At the transition-state theory on PBEsol with r2SCAN+rVV10's prefactor level, a single Rh atom adsorbed on Au(100) (remark: the same calculation in r2SCAN+rVV10 missed its lab check on barriers; the adatom is metastable, as it's lower once it enters or rearranges the surface; functionals disagree on its spin; the prefactor is assumed, and may be tenfold off) shows a surface exchange rate per path for the adatom at 25 °C of 2.4e+07 s⁻¹, a surface exchange rate per path for the adatom at 100 °C of 2.6e+08 s⁻¹, a surface exchange rate per path for the adatom at 250 °C of 4e+09 s⁻¹ and a surface exchange rate per path for the adatom at 400 °C of 1.8e+10 s⁻¹.

According to transition-state theory on PBEsol, a single Pt atom adsorbed on Pd(100) (remark: the same calculation in r2SCAN+rVV10 missed its lab check on barriers; the prefactor is assumed, and may be tenfold off) has a surface exchange rate per path for the adatom at 25 °C of 8.2 s⁻¹, a surface exchange rate per path for the adatom at 100 °C of 1600 s⁻¹, a surface exchange rate per path for the adatom at 250 °C of 680000 s⁻¹ and a surface exchange rate per path for the adatom at 400 °C of 1.9e+07 s⁻¹.

At the transition-state theory on RPBE with r2SCAN+rVV10's prefactor level, a single tantalum adatom on copper (100) subjected to 3% in-plane biaxial compression (remark: not checked against measurements; functionals disagree on its spin; the prefactor is assumed, and may be tenfold off) shows a surface exchange rate per path for the adatom at 25 °C of 12000 s⁻¹, a surface exchange rate per path for the adatom at 100 °C of 590000 s⁻¹, a surface exchange rate per path for the adatom at 250 °C of 4.7e+07 s⁻¹ and a surface exchange rate per path for the adatom at 400 °C of 5.4e+08 s⁻¹.

According to transition-state theory on RPBE with r2SCAN+rVV10's prefactor, a single Ta atom adsorbed on W(100) (remark: the same calculation in r2SCAN+rVV10 missed its lab check on barriers; the prefactor is assumed, and may be tenfold off) has a surface exchange rate per path for the adatom at 25 °C of 1.1e-23 s⁻¹, a surface exchange rate per path for the adatom at 100 °C of 1.4e-16 s⁻¹, a surface exchange rate per path for the adatom at 250 °C of 1.9e-08 s⁻¹ and a surface exchange rate per path for the adatom at 400 °C of 0.00058 s⁻¹.

At the transition-state theory on PBEsol with r2SCAN+rVV10's prefactor level, an Al self-adatom on Al(111) with 25 at.% Pd in the outermost layer (remark: not checked against measurements; the added element's arrangement is assumed; the prefactor is assumed, and may be tenfold off) shows a surface exchange rate per path for the adatom at 25 °C of 1.1e+08 s⁻¹, a surface exchange rate per path for the adatom at 100 °C of 1e+09 s⁻¹, a surface exchange rate per path for the adatom at 250 °C of 1.3e+10 s⁻¹ and a surface exchange rate per path for the adatom at 400 °C of 5.5e+10 s⁻¹.

According to transition-state theory on r2SCAN+rVV10, a single W adatom on Ta(110) with Pt in a quarter of its top layer (remark: not checked against measurements; the added element's arrangement is assumed; the prefactor is assumed, and may be tenfold off) has a surface exchange rate per path for the adatom at 25 °C of 1.3e-08 s⁻¹, a surface exchange rate per path for the adatom at 100 °C of 0.00017 s⁻¹, a surface exchange rate per path for the adatom at 250 °C of 8.5 s⁻¹ and a surface exchange rate per path for the adatom at 400 °C of 3400 s⁻¹.

At the transition-state theory on r2SCAN+rVV10 with PBEsol's prefactor level, a single Al adatom on Ir(110) (remark: this method missed its lab check on barriers; the program warned about an electronic state; the slab's magnetism may be an artefact; the prefactor is assumed, and may be tenfold off) shows a surface exchange rate per path for the adatom at 25 °C of 0.00024 s⁻¹, a surface exchange rate per path for the adatom at 100 °C of 0.41 s⁻¹, a surface exchange rate per path for the adatom at 250 °C of 2000 s⁻¹ and a surface exchange rate per path for the adatom at 400 °C of 210000 s⁻¹.

At the transition-state theory on RPBE with r2SCAN+rVV10's prefactor level, a single Pt adatom on Ag(100) (remark: the same calculation in r2SCAN+rVV10 missed its lab check on barriers; the prefactor is assumed, and may be tenfold off) shows a surface exchange rate per path for the adatom at 25 °C of 2.3e+06 s⁻¹, a surface exchange rate per path for the adatom at 100 °C of 3.7e+07 s⁻¹, a surface exchange rate per path for the adatom at 250 °C of 8.9e+08 s⁻¹ and a surface exchange rate per path for the adatom at 400 °C of 5.2e+09 s⁻¹.